Calculated properties

Formula	Symmetry	Case	Theory	Result
AuY₃	Cmcm	Mössbauer hyperfine parameters of 197Au	r2SCAN	quadrupole splitting ΔEQ of Au 3.60 mm/s; electric field gradient Vzz at Au 33.6 ×10²¹ V/m²; Au quadrupolar asymmetry parameter ηQ 0.24
IrHg₃K₂O₆	C2/m	Mössbauer hyperfine parameters of 193Ir	r2SCAN	quadrupole splitting ΔEQ of Ir -1.72 mm/s; electric field gradient Vzz at Ir -10.4 ×10²¹ V/m²; Ir quadrupolar asymmetry parameter ηQ 0.65
Ba2IrO4	P21/c	193Ir Mössbauer spectrum	r2SCAN	quadrupole splitting ΔEQ of Ir 6.48 mm/s; electric field gradient Vzz at Ir 41.9 ×10²¹ V/m²; Ir quadrupolar asymmetry parameter ηQ 0.12
ordered AuGa₀.₅Al₁.₅	P4̄m2	Mössbauer hyperfine parameters of 197Au	r2SCAN	quadrupole splitting ΔEQ of Au -0.26 mm/s
In₂AuAg₂Pd₂	C2/m	Mössbauer hyperfine parameters of 197Au	r2SCAN	quadrupole splitting ΔEQ of Au -1.74 mm/s; electric field gradient Vzz at Au -16.3 ×10²¹ V/m²; Au quadrupolar asymmetry parameter ηQ 0.19
TaAuK₂Se₄	Fddd	Mössbauer hyperfine parameters of 197Au	r2SCAN+rVV10	quadrupole splitting ΔEQ of Au -1.43 mm/s; electric field gradient Vzz at Au -13.4 ×10²¹ V/m²; Au quadrupolar asymmetry parameter ηQ 0.12
GaAu₆Sr	R3̄m	Mössbauer hyperfine parameters of 197Au	r2SCAN	quadrupole splitting ΔEQ of Au -1.78 mm/s; electric field gradient Vzz at Au -16.1 ×10²¹ V/m²; Au quadrupolar asymmetry parameter ηQ 0.51
IrSbS	Pca2₁	Mössbauer hyperfine parameters of 193Ir	r2SCAN	quadrupole splitting ΔEQ of Ir -1.10 mm/s; electric field gradient Vzz at Ir -6.85 ×10²¹ V/m²; Ir quadrupolar asymmetry parameter ηQ 0.51